[PBEsol0] In2AlGaSb4 in P-42m (remark: doubtful: it includes the strain energy of another functional's geometry): ΔE_mix vs. P4̄m2 InAlSb₂ and P4̄m2 InGaSb₂ = 0.439 meV per atom